First-principles data

Crystal & Space group & Method & B$_0$ [GPa] \\
\hline
Ba2Cu(BO3)2 & C2/m & r²SCAN & 73 \\
monoclinic CoGeLa$_2$O$_6$ & P2$_1$/c & r²SCAN+U & 166 \\
Sr2PtCuP2 & P-6m2 & r²SCAN & 83 \\
tetragonal Mg$_2$O$_7$Sn$_2$Sr & I4/mmm & r²SCAN & 157 \\
tetragonal LaMn$_2$O$_7$Sr$_2$ & I4mm & r²SCAN+U & 154 \\
rhombohedral As$_3$PS$_4$Sc$_8$ & R$\bar{3}$m & r²SCAN & 97 \\
orthorhombic AsBaKO$_4$ & Pnma & r²SCAN & 53 \\
Ca2Sc2Sb2O & I4/mmm & r²SCAN & 67 \\
monoclinic La$_6$P$_3$SSe$_2$ & C2/m & r²SCAN+rVV10 & 78 \\
orthorhombic CMg$_2$Y$_3$ & Cmmm & r²SCAN & 49 \\
RuIrSi2 & Cm & r²SCAN & 264 \\
LuNb6Cl18 & R-3 & r²SCAN+rVV10 & 24 \\
monoclinic F$_8$Nb$_2$O & P2/c & r²SCAN+rVV10 & 16 \\
orthorhombic BaMgSe$_3$Sr & Pnma & r²SCAN+rVV10 & 43 \\
monoclinic Au$_4$PdSc & C2/m & r²SCAN & 150 \\
FeBON & Pmc21 & r²SCAN & 238 \\